Simulation summary

Within RPBE-D3//r²SCAN+rVV10, B2H6 on am-Al2O3 with a surface OH concentration of 7.2×10¹⁴ cm⁻² (undissociated, 0.90 molecules/nm²) (remark: not checked against measurements; one small patch, and a learned potential made the glass; the surface is metastable, as it has a lower form; at best metastable, as a reacted form is lower in r2SCAN+rVV10) is found to have an E_slab+ads − E_slab − E_ads,free of -0.47 eV.
octafluorocyclobutane adsorbed on α-quartz SiO2(0001) with 9.7 geminal silanols per nm² (coverage 0.70 per nm², intact) was studied in ωB97M-V//r²SCAN+rVV10 (remark: the same calculation in r2SCAN+rVV10 missed its lab check), where its E_slab+ads − E_slab − E_ads,free equals -0.35 eV.
acetylacetone (enol) adsorbed on bare monoclinic ZrO2(-111) (coverage 0.75 per nm², intact) was studied in ωB97M-V//r²SCAN+rVV10 (remark: at best metastable, as a reacted form is lower in r2SCAN+rVV10), where its E_slab+ads − E_slab − E_ads,free equals -2.01 eV.
Within optB88-vdW//rev-vdW-DF2, CH2NH adsorbed on Cu(111) (remark: the same calculation in rev-vdW-DF2 missed its lab check) is found to have a chemisorption or physisorption energy (negative if bound) of -0.76 eV and an E_form (ref. CH4(g), NH3(g), H2(g)) of 1.58 eV.
HfCl4 adsorbed on the clean β-Si3N4(10-10) surface (undissociated, 0.76 molecules/nm²) was studied in r²SCAN+rVV10 (remark: not checked against measurements; partly dissociated, with a bond stretched by over 18%; at best metastable, as a reacted form is lower in r2SCAN+rVV10), where its E_slab+ads − E_slab − E_ads,free equals -1.94 eV.
SiH4 adsorbed on bare GaN(10-10) (coverage 1.01 per nm², intact) was studied in RPBE-D3//r²SCAN+rVV10 (remark: not checked against measurements; at best metastable, as a reacted form is lower in r2SCAN+rVV10), where its E_slab+ads − E_slab − E_ads,free equals -0.42 eV.
Within RPBE-D3//r²SCAN+rVV10, TiCl4 adsorbed on amine-functionalized monoclinic HfO2(001) with bridging NH2 and bridging OH at 3.8 and 3.8 per nm², respectively (undissociated, 0.95 molecules/nm²) (remark: not checked against measurements; the surface is metastable, as it has a lower form) is found to have an E_slab+ads − E_slab − E_ads,free of -1.47 eV.
Within ωB97M-V//r²SCAN+rVV10, NH3 adsorbed on fluorinated anatase TiO2(001), with 4.7 terminal F per nm² (undissociated, 0.78 molecules/nm²) (remark: not checked against measurements; the real surface's reconstruction is left out) is found to have an E_slab+ads − E_slab − E_ads,free of -1.30 eV.
Within r²SCAN+rVV10, atomic H adsorbed on 4H-SiC(0001), with one H on each top Si atom (surface concentration 1.02E14 cm-2) (remark: not checked against measurements; at best metastable, as a reacted form is lower in r2SCAN+rVV10; a bond of the surface opens) is found to have an E_slab+ads − E_slab − E_ads,free of -0.13 eV and an adsorption energy with respect to 1/2 H2(g) of 2.20 eV.
CH3CH2CH3 adsorbed on Mo(110) was studied in rev-vdW-DF2 (remark: this method missed its lab check), where its chemisorption or physisorption energy (negative if bound) equals -0.37 eV and its reaction energy of formation from gaseous CH4 and gaseous H2 equals 0.96 eV.
Within rev-vdW-DF2//r²SCAN+rVV10, MeCHO adsorbed on bare monoclinic WO3(001) (undissociated, 0.92 molecules/nm²) is found to have an E_slab+ads − E_slab − E_ads,free of -1.10 eV.
Within rev-vdW-DF2, SiMe4 adsorbed on W(110), with half a layer of O in threefold hollows (2×1) (coverage 0.88 per nm², intact) (remark: not checked against measurements) is found to have an E_slab+ads − E_slab − E_ads,free of -0.42 eV.
atomic F adsorbed on TiN(111), with a full layer of NH in the places of the next N (surface concentration 1.08E14 cm-2) was studied in RPA@PBEsol//r²SCAN+rVV10 (remark: not checked against measurements; an idealized termination; a bond of the surface opens), where its E_slab+ads − E_slab − E_ads,free equals -3.58 eV.
adsorbed SiH4 on Si(111):CH3 with every surface Si site bearing one CH3 (undissociated, 0.87 molecules/nm²) was studied in RPA@PBEsol//r²SCAN+rVV10 (remark: not checked against measurements), where its E_slab+ads − E_slab − E_ads,free equals -0.10 eV.
Within ωB97M-V//r²SCAN+rVV10, InMe3 adsorbed on Ge(100)-(2×1), with one H on each dimer atom (undissociated, 0.78 molecules/nm²) (remark: not checked against measurements; at best metastable, as a reacted form is lower in r2SCAN+rVV10) is found to have an E_slab+ads − E_slab − E_ads,free of -0.60 eV.
Al/Sc-terminated Al3Sc(111) with adsorbed AlBr3 was studied in r²SCAN+rVV10//rev-vdW-DF2 (remark: the same calculation in rev-vdW-DF2 missed its lab check), where its chemisorption or physisorption energy (negative if bound) equals -2.09 eV and its formation energy (reference species: Al(s), HBr(g), H2(g)) equals -5.21 eV.
N2H4 adsorbed on the Ir (111) facet was studied in rev-vdW-DF2 (remark: this method missed its lab check), where its chemisorption or physisorption energy (negative if bound) equals -1.73 eV and its reaction energy of formation from gaseous NH3 and gaseous H2 equals 0.17 eV.
Within optB88-vdW//rev-vdW-DF2, HF adsorbed on Si/Ti-terminated Ti5Si3(0001) (remark: the same calculation in rev-vdW-DF2 missed its lab check; the program warned about an electronic state) is found to have a chemisorption or physisorption energy (negative if bound) of -0.55 eV.
Within optB88-vdW//rev-vdW-DF2, SiH3N(C(CH3)(NCH3))(CH3)* on NiSi(111) (Ni/Si termination) (remark: the same calculation in rev-vdW-DF2 missed its lab check; some starts fell apart, so it may be short-lived) is found to have a chemisorption or physisorption energy (negative if bound) of -2.29 eV and an energy of formation from CH4(g), NH3(g), SiH4(g) and H2(g) of 1.88 eV.
trimethylaluminum (TMA) adsorbed on clean Ta(110) (undissociated, 0.81 molecules/nm²) was studied in r²SCAN+rVV10 (remark: this method missed its lab check; counts from the monomer, though the vapour can be largely dimers; at best metastable, as a reacted form is lower in r2SCAN+rVV10), where its E_slab+ads − E_slab − E_ads,free equals -2.14 eV.
SiH3F adspecies on the Si termination of Mo3Si(110) was studied in r²SCAN+rVV10//rev-vdW-DF2 (remark: the same calculation in rev-vdW-DF2 missed its lab check), where its chemisorption or physisorption energy (negative if bound) equals -1.72 eV and its E_form (ref. HF(g), SiH4(g), H2(g)) equals -2.88 eV.
CH3CHO/δ-Ni2Si(100) (Ni-terminated, axes b < a < c) was studied in rev-vdW-DF2 (remark: this method missed its lab check), where its chemisorption or physisorption energy (negative if bound) equals -0.94 eV and its E_form (ref. CH4(g), H2O(g), H2(g)) equals 1.60 eV.
CO on am-InGaZnO4 with a surface OH concentration of 6.9×10¹⁴ cm⁻² (undissociated, 0.86 molecules/nm²) was studied in r²SCAN+rVV10 (remark: not checked against measurements; one small patch, and a learned potential made the glass; the surface is metastable, as it has a lower form; at best metastable, as a reacted form is lower in r2SCAN+rVV10; a bond of the surface opens), where its E_slab+ads − E_slab − E_ads,free equals -0.48 eV.
enolic acetylacetone (acacH) on clean Pd(111) (undissociated, 0.95 molecules/nm²) was studied in r²SCAN+rVV10 (remark: this method missed its lab check), where its E_slab+ads − E_slab − E_ads,free equals -1.63 eV.
Within r²SCAN+rVV10//rev-vdW-DF2, N2H4 on NH/Ru(0001) at a precoverage of 5.9 NH/nm² (surface cell area 1.02 nm²) (remark: the same calculation in rev-vdW-DF2 missed its lab check on clean surfaces) is found to have a chemisorption or physisorption energy (negative if bound) of -1.39 eV and a shift in adsorption energy vs. the clean surface (positive if weaker) of 0.52 eV.
Within RPBE//rev-vdW-DF2, Rh(MeCp)(chd) adsorbed on Rh(211) (chd: 1,3-cyclohexadiene) (remark: the same calculation in rev-vdW-DF2 missed its lab check) is found to have a chemisorption or physisorption energy (negative if bound) of -0.07 eV and a formation energy (reference species: Rh(s), CH4(g), H2(g)) of 14.52 eV.
CH2NH adsorbed on Si-terminated CoSi2(111) was studied in optB88-vdW//rev-vdW-DF2 (remark: the same calculation in rev-vdW-DF2 missed its lab check), where its chemisorption or physisorption energy (negative if bound) equals -1.58 eV and its E_form (ref. CH4(g), NH3(g), H2(g)) equals 0.76 eV.
Within RPBE, atomic F adsorbed on Co(0001), with a full layer of H in fcc hollows (coverage 1.19 per nm²) (remark: not checked against measurements; at best metastable, as a reacted form is lower in r2SCAN+rVV10) is found to have an E_slab+ads − E_slab − E_ads,free of -2.78 eV and an adsorption energy with respect to 1/2 F2(g) of -1.79 eV.
Within RPBE, the C2H6/C54-TiSi2(001) adsorption system with a bare substrate (undissociated, 0.64 molecules/nm²) (remark: not checked against measurements; the thin slab distorts; the surface is metastable, as it has a lower form) is found to have an E_slab+ads − E_slab − E_ads,free of -0.02 eV.
B2H6 on a fluorinated β-Ga2O3(010) slab with 2.9 terminal and 8.7 bridging F per square nanometre (undissociated, 0.73 molecules/nm²) was studied in rev-vdW-DF2//r²SCAN+rVV10 (remark: not checked against measurements; the surface is metastable, as it has a lower form), where its E_slab+ads − E_slab − E_ads,free equals -0.54 eV.
SiI2 adspecies on the Si termination of NbSi2(10-12) was studied in r²SCAN+rVV10//rev-vdW-DF2 (remark: the same calculation in rev-vdW-DF2 missed its lab check; the surface itself rearranges; some starts fell apart, so it may be short-lived), where its chemisorption or physisorption energy (negative if bound) equals -2.86 eV and its E_form (ref. HI(g), SiH4(g), H2(g)) equals -2.68 eV.
Within RPBE-D3//r²SCAN+rVV10, GeH4 on (2×1) Si0.5Ge0.5(100) with the dimer dangling bonds saturated by chlorine, one Cl per dimer atom (undissociated, 0.82 molecules/nm²) (remark: not checked against measurements; one random arrangement of the alloy) is found to have an E_slab+ads − E_slab − E_ads,free of -0.14 eV.